Computed values

Calculations on CoPt₂NiSi₄ in Pm, monoclinic with r2SCAN meta-GGA yield a formation energy of -0.60 eV/atom.

With GGA-PBE, we obtain for ZrTaNbN₃ in C2/m, monoclinic a formation energy of -1.23 eV/atom.

Calculations on NiC6 in P6/mmm with GGA-PBEsol yield a formation energy of 0.32 eV/atom.

With r²SCAN+D3(BJ), we obtain for Cs₂CaH₂Cl₂ in P4/mmm, tetragonal a formation energy of -1.50 eV/atom.

Calculations on Co2SnPO7 in Cm with PBE+U yield a formation energy of -1.92 eV/atom.

With PET-OMat-S (machine-learned potential), we obtain for Ti₂IrRuSi₄ in Pm, monoclinic a formation energy of -0.51 eV/atom.

With SevenNet-0 (machine-learned potential), we obtain for HfMoTiN₃ in Imm2, orthorhombic a formation energy of -1.27 eV/atom.

With rVV10, we obtain for Pb₃SeO₆ in Cmcm, orthorhombic a formation energy of -1.09 eV/atom.

With r2SCAN meta-GGA, we obtain for TiHfCN in P4/mmm, tetragonal (remark: doubtful: it includes the strain energy of another functional's geometry) a formation energy of -1.54 eV/atom.

Calculations on Cs₂KNi₂F₉ in P6₃/mmc, hexagonal with PBE+U yield a formation energy of -2.48 eV/atom.

Calculations on Hf2GeO6 in P-3m1 with SevenNet-l3i5 (machine-learned potential) yield a formation energy of -2.62 eV/atom.

With DFT-LDA, we obtain for NbZrN₂ in P-6m2, hexagonal a formation energy of -1.84 eV/atom.

With MACE-MPA-0 (machine-learned potential), we obtain for Sr₂TiHfO₆ in P4/mmm, tetragonal a formation energy of -3.40 eV/atom.

Calculations on YInAlN₃ in Imm2, orthorhombic with PET-MAD-S 1.6 (machine-learned potential) yield a formation energy of -0.96 eV/atom.

Calculations on NaNbO2S in P4/mmm with GGA-PBE yield a formation energy of -1.99 eV/atom.

With MACE-MPA-0 (machine-learned potential), we obtain for CsLaHf₂O₆ in P4/mmm, tetragonal a formation energy of -3.37 eV/atom.